Calculated properties

[HSE06] Sr3Ti2AlO9 (P-3m1), neutral Ti vacancy, 45-atom cell: density of states within about 0.4 eV of the Fermi level = 0.460 states/eV per atom
[r²SCAN] güggenite (Cu2MgO3), Ta dopant on a Mg site, on 1 of 8 sublattice sites: lattice constant a = 4.082 Å, lattice constant b = 9.484 Å, lattice constant c = 3.156 Å, mean distance from the doped site to its 6 nearest neighbours = 2.009 Å, change in volume per atom = 2.222 %
[HSE03] HgPb2O2Cl2(110) surface (C2/m), film 3.7 angstroms in thickness: calculated band gap = 4.0 eV
[r²SCAN] IrSc6O12 (R-3), neutral H interstitial, 38 atoms/cell: net spin moment of the cell = 5 μB, largest spin moment on one atom = 1.313 μB